Calculated properties

HfPdPt in I4mm, No. 107; r2SCAN meta-GGA; minimum hafnium–platinum bond distance d_min: 2.78 Å; minimum palladium–platinum bond distance d_min: 2.79 Å